DFT results

| formula | system | functional | Seebeck coefficient at 300 K and a carrier concentration of 1e+18 cm⁻³ [uV/K] | Seebeck coefficient at 300 K and a carrier concentration of 1e+19 cm⁻³ [uV/K] | Seebeck coefficient at 300 K and a carrier concentration of 1e+20 cm⁻³ [uV/K] | Seebeck coefficient at 300 K and a carrier concentration of 1e+21 cm⁻³ [uV/K] |
|---|---|---|---|---|---|---|
| spinel MgSc2S4 | holes | HSE06 + spin-orbit coupling | 562 | 365 | 185 | 71 |